First-principles data

the gas-phase dissociative ionization e⁻ + InMe(SH) → InMe + SH⁺ + 2 e⁻ was studied in PBE0-D3(BJ)//ωB97X-D3(BJ) (remark: not checked against measurements), where its 0 K thermochemical threshold energy equals 12.26 eV. Within B2GP-PLYP-D3(BJ)//ωB97X-D3(BJ), the gas-phase dissociative electron attachment e⁻ + HfCl3I → HfCl2I + Cl⁻ (remark: not checked against measurements) is found to have a 0 K thermochemical threshold energy of 1.75 eV. the gas-phase electron-impact dissociative ionization e + GaCl$_{2}$Br → GaCl$_{2}$⁺ + Br + 2e was studied in r2SCAN-D4//ωB97X-D3(BJ) (remark: not checked against measurements), where its 0 K thermochemical threshold energy equals 11.81 eV. Within ωB97M-V//ωB97X-D3(BJ), the gas-phase dissociative electron attachment e⁻ + ZnCl(OMe) → ZnCl + OCH3⁻ (remark: not checked against measurements) is found to have a 0 K thermochemical threshold energy of 1.96 eV. Within CCSD(T)//ωB97X-D3(BJ), the gas-phase dissociative ionization e⁻ + GaH(OMe) → Ga(OMe) + H⁺ + 2 e⁻ (remark: not checked against measurements) is found to have a 0 K thermochemical threshold energy of 14.62 eV. Within CCSD(T)//ωB97X-D3(BJ), dissociative ionization of gaseous CuO by electron impact to give Cu + O⁺ + 2 e⁻ (remark: not checked against measurements) is found to have a 0 K thermochemical threshold energy of 16.34 eV. Within PBE0-D3(BJ)//ωB97X-D3(BJ), the gas-phase dissociative electron attachment e⁻ + Ti(OMe)2 → Ti(OMe) + OCH3⁻ (remark: not checked against measurements; a ground state's spin is unsure) is found to have a 0 K thermochemical threshold energy of 3.39 eV. Within PBE0-D3(BJ)//ωB97X-D3(BJ), the electron-impact fragmentation of GaF$_{2}$I gas into the cation GaFI⁺ and the atomic anion F⁻ (remark: not checked against measurements) is found to have a 0 K thermochemical threshold energy of 9.84 eV.